According to HSE06 ΔSCF on r2SCAN+rVV10 geometries, a Si atom (in C4H13N2Si; bonded to H and 2 N, and to O of the surface) of the adsorbed product of the step O-H* + SiH(NMe2)3 → O-SiH(NMe2)2* + HNMe2 on hydroxyl-covered m-HfO₂(-111) with terminal OH at 2.3/nm², bridging OH at 2.3/nm² and H₂O at 2.3/nm² (adsorption density 0.76 nm⁻²) (remark: not checked against measurements; the product may have lower forms) has a core-level Si 2p3/2 binding-energy shift (relative to Si bonded to H and 3 N in gaseous SiH(NMe2)3) of -0.17 eV.